amorphous SiO$_2$ with 4.1×10¹⁴ OH/cm², reaction Mo(MeCp)(CO)2(NO) → Mo(MeCp)(CO)(NO)* + CO (Mo(MeCp)(CO)2(NO) = dicarbonyl(methylcyclopentadienyl)(nitrosyl)molybdenum), 1.45 nm² surface unit cell, gas-phase pressure of 10 Pa | transition-state theory on HSE06-D3(BJ)//r2SCAN+rVV10 (remark: r2SCAN+rVV10 missed its lab check on sticking probabilities; a lower path may exist; one patch of a glass that a learned potential made; the slab has a lower form; with estimated vibrations) | log10 of the net rate per site in s⁻¹, ignoring competing reactions (150 °C) -11.9 | log10 of the net rate per site in s⁻¹, ignoring competing reactions (250 °C) -9.9 | log10 of the net rate per site in s⁻¹, ignoring competing reactions (350 °C) -8.6 | log10 of the net rate per site in s⁻¹, ignoring competing reactions (450 °C) -7.7
clean W(110) surface, reaction HfCpCl3 → Hf(C5H5)Cl2* + Cl* (HfCpCl3 = trichloro(cyclopentadienyl)hafnium) at a full inhibitor layer of acetylacetone (enol) (bound by Hacac → C5H7O2* + ½ H2; 2.7 per nm²), 1.48 nm² surface unit cell, gas-phase pressure of 10 Pa | transition-state theory on rev-vdW-DF2//r2SCAN+rVV10 (remark: not checked against measurements; from a constrained structure, not a true saddle; the product can fall back, so it assumes a further step that takes 1 s; with estimated vibrations) | log10 of the net rate per site in s⁻¹, ignoring competing reactions (150 °C) -29.4 | log10 of the net rate per site in s⁻¹, ignoring competing reactions (250 °C) -26.7 | log10 of the net rate per site in s⁻¹, ignoring competing reactions (350 °C) -24.7
β-Si$_3$N$_4$(0001) with 6.0 × 10¹⁴ cm⁻² OH and 6.0 × 10¹⁴ cm⁻² NH, reaction O-H* + Hf(NMe2)4 → O-Hf(NMe2)3* + HNMe2 (Hf(NMe2)4 = tetrakis(dimethylamido)hafnium) at a full inhibitor layer of (dimethylamino)trimethylsilane (bound by SiMe3(NMe2) + H* → SiC3H9* + C2H7N; 2.0 per nm²), 1.50 nm² surface unit cell, gas-phase pressure of 10 Pa | transition-state theory on HSE06-D3(BJ)//r2SCAN+rVV10 (remark: not checked against measurements; from a constrained structure, not a true saddle; the slab has a lower form; with estimated vibrations) | log10 of the net rate per site in s⁻¹, ignoring competing reactions (150 °C) -12.0 | log10 of the net rate per site in s⁻¹, ignoring competing reactions (250 °C) -10.2 | log10 of the net rate per site in s⁻¹, ignoring competing reactions (350 °C) -9.0
amorphous Al$_2$O$_3$ with 7.2×10¹⁴ OH/cm², reaction O-[C6H15Si]* + MoCl5 → O-MoCl4* + [C6H15Si]Cl at a full inhibitor layer of butyl(dimethylamino)dimethylsilane (bound by SiMe2(nBu)(NMe2) + H* → SiC6H15* + C2H7N; 2.7 per nm²), 1.11 nm² surface unit cell, gas-phase pressure of 10 Pa | transition-state theory on r2SCAN+rVV10 (remark: not checked against measurements; an unconfirmed saddle; one patch of a glass that a learned potential made; the separated products may be too high; the slab has a lower form; with estimated vibrations) | log10 of the net rate per site in s⁻¹, ignoring competing reactions (250 °C) -14.6 | log10 of the net rate per site in s⁻¹, ignoring competing reactions (400 °C) -11.9 | log10 of the net rate per site in s⁻¹, ignoring competing reactions (550 °C) -10.2
amorphous HfO$_2$ with 6.7×10¹⁴ OH/cm², reaction [C4H9O3P]H* + Hf(OtBu)4 → [C4H9O3P]Hf(OtBu)3* + tBuOH (Hf(OtBu)4 = tetrakis(tert-butoxo)hafnium) at a full inhibitor layer of butylphosphonic acid (bound by BuPO3H2 + OH* → PC4H10O3* + H2O; 3.3 per nm²), less one molecule per cell,, 1.19 nm² surface unit cell, gas-phase pressure of 10 Pa | transition-state theory on rev-vdW-DF2//r2SCAN+rVV10 (remark: not checked against measurements; crowded by its periodic images; one patch of a glass that a learned potential made; other bonds change too; with estimated vibrations) | log10 of the net rate per site in s⁻¹, ignoring competing reactions (150 °C) -4.9 | log10 of the net rate per site in s⁻¹, ignoring competing reactions (250 °C) -5.2 | log10 of the net rate per site in s⁻¹, ignoring competing reactions (350 °C) -5.3
clean Ru(0001) surface, reaction SiH(NMe2)3 → Si(NMe2)3* + H* (SiH(NMe2)3 = tris(dimethylamino)silane), 1.01 nm² surface unit cell, gas-phase pressure of 10 Pa | transition-state theory on r2SCAN+rVV10 (remark: this method missed its lab check on sticking probabilities; an upper limit; no saddle was found) | log10 of the net rate per site in s⁻¹, ignoring competing reactions (150 °C) 4.3 | log10 of the net rate per site in s⁻¹, ignoring competing reactions (250 °C) 4.3 | log10 of the net rate per site in s⁻¹, ignoring competing reactions (350 °C) 4.2 | log10 of the net rate per site in s⁻¹, ignoring competing reactions (450 °C) 4.2
bare Mo(110), reaction MoO2Cl2 → MoO2Cl* + Cl* at a full inhibitor layer of (diethylamino)trimethylsilane (bound by SiMe3(NEt2) → C4H10N* + SiC3H9*; 1.3 per nm²), less one molecule per cell,, 1.54 nm² cell, gas at 10 Pa | transition-state theory on rev-vdW-DF2//r2SCAN+rVV10 (remark: not checked against measurements; an upper limit; with estimated vibrations) | log10 of the net rate per site in s⁻¹, ignoring competing reactions (250 °C) 4.2 | log10 of the net rate per site in s⁻¹, ignoring competing reactions (400 °C) 4.2 | log10 of the net rate per site in s⁻¹, ignoring competing reactions (550 °C) 4.1
clean Cu(111) surface, reaction AlMe2(OiPr) → AlMe(OiPr)* + Me* (AlMe2(OiPr) = isopropoxodimethylaluminium) at a full inhibitor layer of acetylacetone (enol) (bound by Hacac → C5H7O2* + ½ H2; 2.7 per nm²), less one molecule per cell,, 1.48 nm² surface unit cell, gas-phase pressure of 10 Pa | transition-state theory on r2SCAN+rVV10 (remark: not checked against measurements; a lower path may exist; from a constrained structure, not a true saddle; the inhibitors move aside, over an unknown barrier; the product can fall back, so it assumes a further step that takes 1 s; with estimated vibrations) | log10 of the net rate per site in s⁻¹, ignoring competing reactions (150 °C) -7.0 | log10 of the net rate per site in s⁻¹, ignoring competing reactions (250 °C) -5.7 | log10 of the net rate per site in s⁻¹, ignoring competing reactions (350 °C) -4.9